DFT-r2SCAN predicts that P substituting for Al at the Σ7 (321)[-111] symmetric tilt grain boundary in CsCl-type RuAl (substituting for Al 2.9 Å from the boundary plane, one solute atom per 1.00 nm²) (remark: not checked against measurements) has a segregation energy from a substitutional site in bulk RuAl (negative if bound) of 0.04 eV.

DFT-r2SCAN gives Si substituting for Ru at the coincidence interface of RuAl(110) with Si-terminated 3C-SiC(111) (one solute atom per 1.64 nm², matched at 13:20 surface cells, rotated by 16.1°, SiC strained by 0.8% and -1.3%) (remark: not checked against measurements; an idealized interface, with no sites tried inside the SiC; the host has moments that may be an artifact) a segregation energy from a substitutional site in bulk RuAl (negative if bound) (most stable site) of -0.76 eV.

DFT-r2SCAN gives Ru replacing Al at the coincidence heterointerface of RuAl(110) and the N-terminated (111) face of TiN (substituting for Al 0.9 Å from the interface plane, one antisite atom per 1.64 nm², matched at 13:21 surface cells, rotated by 11.3°, TiN strained by 1.7% and -1.2%) (remark: not checked against measurements; an idealized interface, with no sites tried inside the TiN) a segregation energy from a substitutional site in bulk RuAl (negative if bound) of 0.24 eV.

DFT-r2SCAN gives Cl substituting for Ru at the metastable form of the coincidence interface of RuAl(110) with O-terminated α-quartz SiO2(0001) (substituting on the most open Ru site, one solute atom per 1.26 nm², matched at 10:6 surface cells, rotated by 0°, SiO2 strained by 1.1% and -1%) (remark: not checked against measurements; an idealized interface, with no sites tried inside the SiO2; the partner has distorted; the clean interface may be only metastable; a lower, rearranged form isn't counted; the host has moments that may be an artifact; the interface was relaxed in a higher electronic state; the solute relaxes over 1 Å off that site) a segregation energy from a substitutional site in bulk RuAl (negative if bound) of -4.61 eV.